rutile SnO2 (P42/mnm), vanadium (V, which isn't a vacancy) on Sn's site, charge 0, spin 1/2, about D2h symmetry, nucleus: Sn with 6 O at 2.06 to 2.08 Å, 3.7 Å from the atom with the most spin, mean of 4 alike
functional: DD-PBE0 on HSE06 geometries
remark: the isotropic part lacks core polarization
¹¹⁹Sn isotropic hyperfine parameter: -81.0 MHz
¹¹⁹Sn dipolar hyperfine coupling T (A∥ = a<sub>iso</sub> + 2T): -3.00 MHz